Calculated properties

## bcc-Mo(110)/RhAl(110) (CsCl structure) heterointerface, ordered bottom → top, 4:2 lateral supercell, strained ≤2.9%, close-packed directions in parallel
DFT-r2SCAN results
remark: an idealized interface
bottom Mo net Bader charge per unit interface area: 0.1 e/nm²
net Bader charge per unit area on the top RhAl: -0.1 e/nm²

## bcc Mo(110) / D022 Al3Ti(112) junction, ordered bottom → top, 12:3 lateral supercell, strained ≤0.8%, close-packed directions in parallel
DFT-r2SCAN results
remark: an idealized interface
bottom Mo net Bader charge per unit interface area: -4.9 e/nm²
net Bader charge per unit area on the top Al₃Ti: 4.9 e/nm²

## Mo/TaN/Mo via interface, bcc (110) on both sides, with ≈20 Å of melt-quenched TaN, small samples, N = 3, lowest-energy one taken, film stack named from the bottom layer upward, close-packed directions parallel
DFT-r2SCAN results
remark: a learned potential made the glass
bottom Mo net Bader charge per unit interface area: 2.8 e/nm²
total Bader net charge of the TaN divided by cross-sectional area: -6.2 e/nm²
areal Bader charge density of the top Mo: 3.4 e/nm²

## bcc Mo(110) / P-3m1 Pt2Al3(11-20) junction, layers listed bottom to top, 11:2 commensurate supercell, up to 0.6% strain, close-packed directions misaligned by 9° between successive crystals
DFT-r2SCAN results
remark: an idealized interface
bottom Mo net Bader charge per unit interface area: -0.2 e/nm²
net Bader charge per unit area on the top Pt₂Al₃: 0.2 e/nm²

## BCC Mo (001)/HCP Ru (101̄0) heterostructure, layers listed bottom to top, 7:6 commensurate supercell, up to 1.5% strain, close-packed directions misaligned by 11° between successive crystals
DFT-r2SCAN results
remark: an idealized interface; a lower structure may exist
bottom Mo net Bader charge per unit interface area: 5.1 e/nm²
areal Bader charge density of the top Ru: -5.1 e/nm²

## the bcc Mo(001) / fcc Rh(001) junction, listed from the bottom up, matched at 10:13 surface cells, strained by up to 1.4%, each crystal's close-packed rows turned from the last one's by 15°
DFT-r2SCAN results
remark: an idealized interface
bottom Mo net Bader charge per unit interface area: 6.0 e/nm²
areal Bader charge density of the top Rh: -6.0 e/nm²

## bcc Mo(110) / one sheet of graphene / hcp Ru(0001) junction, bottom→top, matched at 17:24:18 surface cells, ≤ 2.6% strain, relative twists 5° then 29° between adjacent close-packed rows, zigzag edge direction of the sheet
r²SCAN+rVV10 results
remark: an idealized interface; a layer is distorted or partly rebuilt
bottom Mo net Bader charge per unit interface area: 3.2 e/nm²
net Bader charge per area of the graphene: -4.5 e/nm²
areal Bader charge density of the top Ru: 1.3 e/nm²

## bcc Mo(110) / bcc W(110) junction, the lowest in energy of 3 small samples, listed from the bottom up, strained by up to 0.3%, close-packed rows parallel, with about 50% of the atoms exchanged at random between the two interfacial planes
DFT-r2SCAN results
remark: the mixing is imposed, and needn't be stable
bottom Mo net Bader charge per unit interface area: 1.5 e/nm²
areal Bader charge density of the top W: -1.5 e/nm²

## bcc Mo(110) / fluorite AuAl2(110) junction, ordered bottom → top, 4:1 lateral supercell, strained ≤2.4%, close-packed directions in parallel
DFT-r2SCAN results
remark: an idealized interface
bottom Mo net Bader charge per unit interface area: -0.9 e/nm²
net Bader charge per unit area on the top AuAl₂: 0.9 e/nm²

## the bcc Mo(110) / about 7 Å of melt-quenched MoO3 / bcc Mo(110) junction, the lowest in energy of 3 small samples, listed from the bottom up, close-packed rows parallel
DFT-r2SCAN results
remark: a learned potential made the glass; the film has reacted with the leads
bottom Mo net Bader charge per unit interface area: 9.1 e/nm²
total Bader net charge of the MoO₃ divided by cross-sectional area: -18.9 e/nm²
areal Bader charge density of the top Mo: 9.8 e/nm²

## bcc Mo(110) / FeB-type TiSi(010) junction, layers listed bottom to top, 14:3 commensurate supercell, up to 1.6% strain, close-packed directions misaligned by 1° between successive crystals
DFT-r2SCAN results
remark: an idealized interface; a lower structure may exist
bottom Mo net Bader charge per unit interface area: -0.8 e/nm²
net Bader charge per unit area on the top TiSi: 0.8 e/nm²

## bcc Mo(110) / D022 Al3Hf(112) junction, ordered bottom → top, 12:3 lateral supercell, strained ≤0.8%, close-packed directions in parallel
DFT-r2SCAN results
remark: an idealized interface
bottom Mo net Bader charge per unit interface area: -4.2 e/nm²
net Bader charge per unit area on the top Al₃Hf: 4.2 e/nm²

## bcc Mo(110) / Al4-terminated Pnma Al3Ni(011) junction, layers listed bottom to top, 8:1 commensurate supercell, up to 2.2% strain, close-packed directions misaligned by 12° between successive crystals
DFT-r2SCAN results
remark: an idealized interface
bottom Mo net Bader charge per unit interface area: -3.2 e/nm²
net Bader charge per unit area on the top Al₃Ni: 3.2 e/nm²

## bcc Mo(110) / Mo-terminated A15 Mo3Si(001) junction, layers listed bottom to top, 20:6 commensurate supercell, up to 2% strain, close-packed directions misaligned by 10° between successive crystals
DFT-r2SCAN results
remark: an idealized interface
bottom Mo net Bader charge per unit interface area: 0.3 e/nm²
net Bader charge per unit area on the top Mo₃Si: -0.3 e/nm²

## bcc Mo(110) / 3 atomic planes of N-terminated rock-salt TiN(111) / hcp Ru(0001) junction, films in order from the bottom, supercell of 14/12/15 surface cells, strained ≤ 3.8% to match, close-packed rows of each film at 0° then 19° to those of the film below
DFT-r2SCAN results
remark: an idealized interface
bottom Mo net Bader charge per unit interface area: 9.9 e/nm²
total Bader net charge of the TiN divided by cross-sectional area: -14.5 e/nm²
areal Bader charge density of the top Ru: 4.6 e/nm²

## the bcc Mo(110) / 9 atomic planes of O-terminated monoclinic MoO2(010) / hcp Ru(0001) junction, listed from the bottom up, matched at 23:6:27 surface cells, strained by up to 4%, each crystal's close-packed rows turned from the last one's by 5° then 24°
DFT-r2SCAN results
remark: an idealized interface; a layer is distorted or partly rebuilt; a lower structure may exist
bottom Mo net Bader charge per unit interface area: 4.6 e/nm²
total Bader net charge of the MoO₂ divided by cross-sectional area: -6.2 e/nm²
areal Bader charge density of the top Ru: 1.6 e/nm²

## Mo/Mo₂O₅/Mo via interface, bcc (110) on both sides, with ≈7 Å of melt-quenched Mo₂O₅, small samples, N = 3, lowest-energy one taken, film stack named from the bottom layer upward, close-packed directions parallel
DFT-r2SCAN results
remark: a learned potential made the glass; the film has reacted with the leads
bottom Mo net Bader charge per unit interface area: 9.7 e/nm²
total Bader net charge of the Mo₂O₅ divided by cross-sectional area: -17.3 e/nm²
areal Bader charge density of the top Mo: 7.6 e/nm²

## bcc Mo(110) / Ta-terminated CuAl2-type Ta2Si(110) junction, layers listed bottom to top, 10:3 commensurate supercell, up to 2% strain, close-packed directions misaligned by 1° between successive crystals
DFT-r2SCAN results
remark: an idealized interface
bottom Mo net Bader charge per unit interface area: -0.4 e/nm²
net Bader charge per unit area on the top Ta₂Si: 0.4 e/nm²